First-principles data

With SOGGA, we obtain for a neutral Co vacancy in Ti5Co3 (space group P63/mcm) (32-atom cell, Ti-rich) (remark: doubtful: it includes the strain energy of another functional's geometry) a ΔEf of 1.23 eV.

Calculations on a neutral vacancy on the Se sublattice (VSe) (next to 3 Cd and 1 Mg) in monoclinic MgCdSSe (space group Pm, No. 6) (32-site supercell, all Δμ = 0 relative to the elemental phases) with DFT (r2SCAN) yield a ΔEf of 3.14 eV.

With PET-OMAD-S (machine-learned potential), we obtain for neutral W on the Mo site (WMo) in tetragonal W2MoGe2Si4 (space group I4mm, No. 107) (36-site supercell, all Δμ = 0 relative to the elemental phases) a ΔEf of 0.52 eV.

Calculations on neutral Pd on the Zr site (PdZr) (next to 5 Ge, 6 Pd and 4 Zr) in monoclinic ZrPdGe (space group P21/m, No. 11) (36-site supercell, all Δμ = 0 relative to the elemental phases) with hybrid DFT (HSE06) (remark: doubtful: it includes the strain energy of another functional's geometry) yield a ΔEf of 2.17 eV.

Calculations on a neutral Cu interstitial (Cu(i)) in trigonal In3As2Sb (space group P-3m1, No. 164) (24-site supercell, all Δμ = 0 relative to the elemental phases) with DFT (LDA) yield a ΔEf of 0.03 eV.

Calculations on a neutral vacancy on the Ta sublattice (v(Ta)) (site 1 of 4) in trigonal VTa4NbC6 (space group P3m1, No. 156) (48-site supercell, all Δμ = 0 relative to the elemental phases) with DFT (r2SCAN) yield a ΔEf of 4.70 eV.

With vdW-DF-cx, we obtain for a neutral Si vacancy (site 2 of 7) in TiSi7C8 (space group Cm) (32-atom cell, from the pure elements) (remark: doubtful: it includes the strain energy of another functional's geometry) a ΔEf of 5.75 eV.

With hybrid DFT (HSE06), we obtain for a neutral Ag-on-Mg antisite (next to 4 Ag, 8 Ca and 2 Mg) in Ca3Mg2Ag (space group C2/m) (36-atom cell, from the pure elements) (remark: doubtful: it includes the strain energy of another functional's geometry) a ΔEf of -0.47 eV.